Simulation summary

We ran transition-state theory on HSE06-D3(BJ)//r2SCAN+rVV10 on the reaction B2H6 → B2H5* + H* (opening one of the surface's Si-Si bonds) on dimerized Si(100)-(2×1) surface saturated with one Cl atom per dimer atom (A = 1.18 nm², P = 10 Pa) (remark: r2SCAN+rVV10 missed its lab check on sticking probabilities; the product can fall back, so it assumes a further step that takes 1 s; with estimated vibrations) and found that its lg(r$_{net}$ / s⁻¹) per site, competing pathways excluded, T = 150 °C is -25.8, its lg(r$_{net}$ / s⁻¹) per site, competing pathways excluded, T = 250 °C is -20.7, its lg(r$_{net}$ / s⁻¹) per site, competing pathways excluded, T = 350 °C is -18.7 and its lg(r$_{net}$ / s⁻¹) per site, competing pathways excluded, T = 450 °C is -17.7.

When C$_{2}$H$_{6}$(ads) on IrSi(011) (b < a < c setting) with outermost Si layer is calculated with optB88-vdW//rev-vdW-DF2 (remark: the same calculation in rev-vdW-DF2 missed its lab check), the adsorption energy (negative values indicate binding) is -0.31 eV and the ΔE$_{f}$ [CH$_{4}$(g)/H$_{2}$(g) reference] is 0.40 eV.

We ran r2SCAN-D4//ωB97X-D3(BJ) on the gas-phase dissociative electron attachment e⁻ + Fe(dmbd)(CO)2 → Fe(dmbd)(CO)⁻ + CO (dmbd: 2,3-dimethylbutadiene) (remark: not checked against measurements; a ground state's spin is unsure) and found that its thermodynamic energy threshold E$_{thr}$ at 0 K is 0.64 eV.

We ran HSE06 on r2SCAN geometries on the O atom (of those within 4 Å) whose 1s level changes most at an O vacancy (charge +2) in amorphous In-Ga-Zn-O (In:Ga:Zn = 3:1:2) (remark: such values missed their lab check; a learned potential made the glass; some sites include a lasting rearrangement of the glass) and found that its size of the quadrupole coupling C_Q of ¹⁷O (mean over the 3 sites where it's bonded to 3 In) is 5.47 MHz and its size of the quadrupole coupling C_Q of ¹⁷O (mean over the 3 sites where it's bonded to 1 In, 1 Ga and 1 Zn) is 3.79 MHz.